## hydroxylated monoclinic HfO₂(-111) with terminal and bridging OH densities of 2.3 and 2.3 nm⁻² respectively, band of the symmetric Mo-F stretch of F bonded to Mo (one mode per cell) at the reacting site before the step O-MoF5* + H2O → O-MoF4(OH)* + HF (earlier: MoF6 binds at O-H and loses F as HF), 1.3 nm² cell
r²SCAN+rVV10 results
remark: other bonds also changed, which the equation doesn't show
average interatomic distance in the bonds that stretch: 1.845 Å
interatomic force constant along the bond axis, from the Cartesian Hessian: 24.1 eV/Å²

## uncovered (0001) face of ruthenium, band of the W-F stretch of F bonded to Ru and W (2 modes per cell) at the reacting site after the step WF4* → WF3* + F* (earlier: WF6 dissociates at its bond to F, then the fragment gives F to the face), 1.0 nm² cell
r²SCAN+rVV10 results
remark: the product may have lower forms
average interatomic distance in the bonds that stretch: 1.956 Å
interatomic force constant along the bond axis, from the Cartesian Hessian: 13.3 eV/Å²

## amorphous InGaZnO₄ surface model (OH coverage = 6.9 nm⁻²), band of the symmetric N-C stretch of CH2 bonded to C and N (mixed with the C-C stretch of CH3 bonded to C; rock of CH3 bonded to C; the higher in wavenumber of 2 such; one mode per cell) at the reacting site before the step O-SiH2(NEt2)* + H2O → O-SiH2(OH)* + HNEt2 (earlier: SiH2(NEt2)2 binds at O-H and loses NEt2 as HNEt2), 1.2 nm² cell
r²SCAN+rVV10 results
remark: one small patch, and a learned potential made the glass
average interatomic distance in the bonds that stretch: 1.472 Å
interatomic force constant along the bond axis, from the Cartesian Hessian: 17.3 eV/Å²
relative contribution of the named vibration to the band: 31 %

## α-cristobalite SiO₂(101) surface with 4.9 single silanol groups per nm², band of the Si-O stretch of O bonded to Hf and Si (mixed with the Hf-O stretch of O bonded to Hf and Si; one mode per cell) at the reacting site before the step O-HfCl2(OH)* + H2O → O-HfCl(OH)2* + HCl (earlier: HfCl4 binds at O-H and loses Cl as HCl, then H2O replaces the grafted group's Cl with OH, releasing HCl), 1.6 nm² cell
rev-vdW-DF2 results
average interatomic distance in the bonds that stretch: 1.634 Å

## clean Si(001)-2×1, band of the symmetric Ge-H stretch of GeH2 bonded to Ge (one mode per cell) at the reacting site after the step Ge2H6(g) → Ge2H5* + H* (at neighbouring atoms of two dimers in one row (bare Si and bare Ge)), 2.4 nm² cell
PBEsol results
remark: the product may have lower forms
average interatomic distance in the bonds that stretch: 1.534 Å

## β-Si₃N₄(0001) (NH₂: 6.0 nm⁻², NH: 6.0 nm⁻²), band of the symmetric N-H stretch of weakly hydrogen-bonded NH2 bonded to Si (2 modes per cell) at the reacting site after the step N-H* + SiPh(OMe)3 → N-SiPh(OMe)2* + MeOH, 1.5 nm² cell
r²SCAN+rVV10 results
remark: the product may have lower forms
average interatomic distance in the bonds that stretch: 1.014 Å
interatomic force constant along the bond axis, from the Cartesian Hessian: 41.2 eV/Å²
d(H···N/O): 2.36 Å

## bare Mo(110), band of the symmetric Mo-C stretch of CH2 bonded to two Mo and O (mixed with the skeletal bend at O bonded to C and two Mo; skeletal bend at Mo bonded to C and 10 Mo; one mode per cell) at the reacting site after the step OMe* → H2C=O* + H* (earlier: OMe is adsorbed alone), 1.1 nm² cell
PBEsol results
remark: the product may have lower forms
average interatomic distance in the bonds that stretch: 2.270 Å

## hydroxylated alpha-Al₂O₃ (0001) carrying 15.3 × 10¹⁴ bridging OH/cm², band of the antisymmetric N-C stretch of CH3 bonded to N (mixed with the bend of OH bonded to two Al; rock of CH3 bonded to N; one mode per cell) at the reacting site before the step O-H* + O-SiMe2(NMe2)* → (O)2SiMe2* + HNMe2 (earlier: SiMe2(NMe2)2 binds at O-H and loses NMe2 as HNMe2), 1.4 nm² cell
PBEsol results
average interatomic distance in the bonds that stretch: 1.453 Å

## bare GaN(10-10), band of the Mo-O stretch of O bonded to Ga and Mo (one mode per cell) at the reacting site after the step MoO2Cl2 → MoO2Cl* + Cl*, 1.0 nm² cell
rev-vdW-DF2 results
remark: the product may have lower forms
average interatomic distance in the bonds that stretch: 1.793 Å

## clean Si0.5Ge0.5(001)-2×1, band of the symmetric Si-H stretch of SiH2 bonded to two Si (one mode per cell) at the reacting site after the step Si2H6(g) → Si2H5* + H* (at the two atoms of one dimer (bare Si and bare Si)), 2.5 nm² cell
PBEsol results
remark: the product may have lower forms
average interatomic distance in the bonds that stretch: 1.503 Å